Computed values

DFT-PBEsol run on copper zinc gallium telluride Cu2ZnGaTe4 (Aem2, #39) finished: heat of formation = -0.21 eV atom⁻¹
hybrid DFT (HSE06) run on cesium silver arsenide Cs5AgAs2 (R-3m, #166) finished: atomic volume = 41.5 Å³/atom
v2-sregTM run on Ga2Al3B3As8 (P-6m2) finished: spectral reflectance at 589 nm = 30.08 %, RI at 589 nm = 2.443, optical constant k at λ = 589 nm = 1.457, RI at 193 nm = 1.334, optical constant k at λ = 193 nm = 2.214
DFT (r2SCAN) run on Ga6Al2P5Sb3 (R3m, #160), (11-20)-plane biaxial strain: -0.8% finished: perpendicular strain ε⊥ along the (11-20) normal = 0.516 %
PET-OMat-S (machine-learned potential) run on Cu3Co2PtNi2 intermetallic (Fmmm, #69) finished: atomic volume = 11.9 Å³/atom
DFT-PBEsol run on TiCoNi2 intermetallic (P4/mmm, #123), +2% biaxial (001) strain at constant perpendicular cell length finished: orbital magnetic moment μL of the most magnetic species = 0.032 μB, energy relative to the unstrained structure = 12.08 meV per atom, mean in-plane stress σ∥ (positive = tensile) = 8.748 GPa
SOGGA run on aluminum gallium oxide AlGaO3 (C2/c, #15), (001)-plane biaxial strain: +0.8% finished: hole eff. mass (directional harmonic avg.) = 2.015 m0
DFT (LDA) run on CoAg (R-3m), +1.6% biaxial strain in the (0001) plane, other dimensions held finished: orbital magnetic moment μL of the most magnetic species = 0.096 μB, energy relative to the unstrained structure = 8.830 meV per atom, mean in-plane stress σ∥ (positive = tensile) = 6.380 GPa
DFT-PBEsol run on Pb2UP2O10 (C2/m) finished: heat of formation = -2.28 eV atom⁻¹
DFT (LDA) run on iron germanide Fe5Ge (P-3m1, #164) finished: density of states N(E) averaged over approximately EF ± 0.2 eV = 0.820 states/eV per atom, spin polarization P close to the Fermi level = -22.09 %, largest on-site spin moment = 2.337 μB
PBEsol0 run on InGaPSb (P2221, #17), (001)-plane biaxial strain: +1% (remark: doubtful: the run may have ended in a false, metastable or unconverged electronic or spin state) finished: computed band gap Eg = 0.46 eV
r2SCAN+rVV10 run on VPdGa intermetallic (P63/mmc, #194) (remark: not the ground state; doubtful) finished: heat of formation = -0.34 eV atom⁻¹
DFT (LDA) run on MoCr4Ga intermetallic (F-43m, #216) finished: heat of formation = 0.01 eV atom⁻¹
DFT-PBEsol run on SrSnO3 (strontium stannate) (Imma, #74), under uniaxial strain of +2.4% in the [010] direction finished: electron band mass = 0.35 m0
SevenNet-l3i5 (machine-learned potential) run on Hg4ZnSe4Te (Imm2, #44), (001)-plane biaxial strain: +2% finished: atomic volume = 30.9 Å³/atom
MS1 run on Zn2OSe (P4/nmm, #129) finished: computed direct band gap = 0.957 eV